Computed values

| Compound | Case | Theory | Remark | Electric quadrupole coupling constant C_Q of the O-17 nucleus [MHz] |
|---|---|---|---|---|
| amorphous InGaZnO$_4$ with a low mass density of 5.24 g cm⁻³ | O atom (bonded to 1 In, 2 Ga and 1 Zn at 1.91 to 2.21 Å), quenched sample no. 1, free of defects | HSE06 on r2SCAN geometries | such values missed their lab check; a learned potential made the glass | 4.10 |